DFT results

Crystal & Symmetry & System & Method & Remark & Result \\
\hline
reaction Ru(EtCp)* → Ru* + (EtCp)* on Al/Ru-terminated RuAl(110) & - & - & harmonic transition-state theory on RPBE//rev-vdW-DF2 & DFT didn't follow the whole path & log10 of the forward rate constant in s⁻¹ at 200 °C -8.2; log10 of the forward rate constant in s⁻¹ at 300 °C -4.4; log10 of the forward rate constant in s⁻¹ at 400 °C -1.7; log10 of the backward rate constant in site⁻¹ s⁻¹ at 300 °C and unit coverages 8.2 \\
GeO$_2$(110) (rutile, P4_2/mnm, clean surface) & - & etch step CH2F2(g) → CH2F (on 1 O) + F (on 1 Ge) (CH2F2 breaking its C-F bond), 1.07 nm² cell & r2SCAN+rVV10 & not checked against measurements; sensitive to the slab's thickness & activation energy from the adsorbed state 1.26 eV; saddle-point energy relative to the separated-reactant asymptote 0.41 eV; E$_a$,rev 2.44 eV; overall reaction barrier, taken as the greatest climb from any state to one after it 1.26 eV \\
monoclinic ZrO$_2$ & P2$_1$/c, no. 14 & F$_{i}$-Al$_{Zr}$ complex, charge -1, spin 1/2, about C1 symmetry, nucleus: Zr with 7 O at 2.09 to 2.29 Å and 1 F at 2.15 Å, 2.21 Å from the atom with the most spin & HSE & this charge is never the stable one & C$_Q$(⁹¹Zr) -27.3 MHz; asymmetry parameter η 0.66; atomic spin population (Voronoi partitioning) -0.015 electrons; s-orbital spin population in the atom's PAW sphere -0.003 electrons; p contribution to the site's PAW-sphere spin magnetisation -0.001 electrons; atomic d spin population ρ$_d$ (PAW sphere) -0.011 electrons \\
WCl$_5$(g) + 5 HI(g) -> W(s) + 5/2 I2(g) + 5 HCl(g) & - & - & RPBE//rev-vdW-DF2 & this method missed its lab check, putting depositions too far uphill & reaction energy (electronic) 0.72 eV; ΔG$_{rxn}$ (200 °C, each gas at 1 bar) 0.02 eV; ΔG$_{rxn}$ (300 °C, each gas at 1 bar) -0.15 eV; ΔG$_{rxn}$ (400 °C, each gas at 1 bar) -0.31 eV \\
the reaction cyclo[CCH2CHCHCHCH2CH2CH]* → cyclo[CCHCH2CH2CHCHCHCH]* + H* on Al/Cu-terminated θ-CuAl2(101) & - & - & harmonic transition-state theory on RPBE//rev-vdW-DF2 & - & log10 of the forward rate constant in s⁻¹ at 200 °C 2.2; log10 of the forward rate constant in s⁻¹ at 300 °C 4.1; log10 of the forward rate constant in s⁻¹ at 400 °C 5.4; log10 of the backward rate constant in site⁻¹ s⁻¹ at 300 °C and unit coverages 5.3 \\
amorphous SiO$_2$ after drying, with 1.4 free OH/nm² and exposed, strained Si centers & - & C atom (in C3H8N; bonded to 3 H and N; one of 2 alike) of reacted Hf(NEtMe)4 (split into C6H16HfN2 (on O and Si) and 2 × C3H8N (on Si)), coverage 0.69 per nm² & HSE06 ΔSCF on r2SCAN+rVV10 geometries & not checked against measurements; one small patch, and a learned potential made the glass; the surface is metastable, as it has a lower form; other products may be lower & core-level shift of C 1s, referenced to C bonded to 3 H and N in isolated Hf(NEtMe)4, mean of 4 such atoms 0.12 eV \\
single interstitial Ag atom in a-AlN & - & charge 0, mean over cells & r2SCAN+rVV10 on r2SCAN geometries & not checked against measurements; a learned potential made the glass; charge or spin leaves the guest in some cells; may be too low, as a lower state was found; a lower path may be missing & activation barrier for moving 10 Å from the ground-state site 2.90 eV \\
non-polar orthorhombic (Pbcn) HfO2 with La on 12.5% of the cation sites and compensating vacancies on 3.12% of the O sites, with the dopants clustered on neighbouring sites & - & stress-free, Hf28La4O62 cell & r²SCAN & not checked against measurements & shortest pseudocubic lattice parameter 5.002 Å; intermediate pseudocubic lattice constant 5.259 Å; longest cell edge in the pseudocubic setting 5.705 Å \\
Mg3CdTe4 & P-43m & interstitial As, an ordered alloy, with the pure elements as reservoirs & HSE & a lower state may be missing; not checked against measurements & formation energy (E$_F$ = E$_g$/2) 2.56 eV; most stable charge state with the Fermi level at midgap 1 e; formation energy in the +1 charge state with the Fermi level at the valence band maximum 1.18 eV; formation energy in the -1 charge state with the Fermi level at the valence band maximum 4.03 eV \\
am-Ta$_2$O$_5$ with a surface OH concentration of 4.7 per nm² & - & surface O atom (bonded to 2 Ta, and to Al of the adsorbate; 2.5 Å below the adsorbate-free surface's top heavy atom) beside the adsorbed product of the step O-H* + O-AlMe2* → (O)2AlMe* + CH4 (earlier: AlMe3 monomer binds at O-H and loses Me as CH4), coverage 0.79 per nm² & r2SCAN+rVV10 & one small patch, and a learned potential made the glass; the surface is metastable, as it has a lower form; the product may have lower forms & O-Ta bond length (min) 1.85 Å; longest O–Ta bond 2.38 Å; length of the O-Al bond to the adsorbed species 1.89 Å \\
amorphous SiO$_2$ with one OH group per six Si atoms (Si$_{36}$O$_{75}$H$_6$ model) & - & reaction Si-OH + HBr → Si-Br + H2O of one molecule with one Si-OH bond, at one 1.61 Å bond picked as typical, with the attacked Si bonded to 4 O, and the leaving O to 1 H and 1 Si at an angle of 125° to the bond & r2SCAN on r2SCAN+rVV10 geometries & not checked against measurements; the glass is a bond-switching model & reactant complex energy with respect to the isolated molecule and the empty glass -0.05 eV \\
ferroelectric LiNbO3 & R3c & Sr on Nb's site & HSE & - & d$_{min}$(Sr–O), q = -3 2.28 Å; strontium displacement from the lattice site in the -3 charge state 0.08 Å \\